First-principles data

- orthorhombic Cd2HgSe2Te (#44): PET-OMAD-S (machine-learned potential) lowest optical phonon at the zone centre (negative if imaginary) 21.25 cm⁻¹
- trigonal ordered InP0.5Sb0.5 (#156), neutral Sb self-interstitial, 36-site supercell: hybrid DFT (HSE06) calculated gap between filled and empty levels 0.000 eV
- orthorhombic VW3 (#71): DFT (PBEsol) bulk modulus 295 GPa
- B1 ZnO, (110) facet, slab thickness = 9.1 Å: DFT (r2SCAN) mean distance to the nearest neighbour 2.046 Å, distance between the film's outermost nuclei 7.449 Å, shortest distance between two atoms 2.023 Å
- monoclinic CaC2N2S2 (#15), Y incorporated on the Ca sublattice, 12.5% Y doping: hybrid DFT (HSE06) (remark: doubtful: the cell isn't fully relaxed) calculated widest gap near the Fermi level 3.716 eV, calculated gap between filled and empty levels 0.641 eV, net spin moment of the cell 1 μB, largest spin moment on one atom 0.219 μB
- GaAl4PAs4 (Cm): DFT (r2SCAN) calculated widest gap near the Fermi level 1.759 eV, calculated gap between filled and empty levels 1.759 eV
- CaMg2Cu4, (100) film, about 8 Å thick (on the ordered crystal's own axes), with Ag for the outermost Cu: hybrid DFT (HSE06) (remark: doubtful) density of states within about 0.2 eV of the Fermi level 0.234 states/eV per atom
- tetragonal BeGeN2 (#122), (110) facet, slab thickness = 5.9 Å: DFT (LDA) electron affinity 3.99 eV
- orthorhombic ZrMoO4 (#65), (100) facet, slab thickness = 6.7 Å: DFT (PBEsol) net magnetic moment 0.33 μB/atom
- tetragonal Pt4Au (#87), (101) facet, slab thickness = 10.0 Å: r2SCAN+SOC (remark: doubtful: it includes the strain energy of another functional's geometry) surface energy 1.94 J/m2
- AgCuSb (P4/nmm): r2SCAN+SOC formation energy 0.06 eV/atom
- orthorhombic Y2GaTe (#63), (001) facet, slab thickness = 4.1 Å: DFT (LDA) density of states within about 0.2 eV of the Fermi level 0.731 states/eV per atom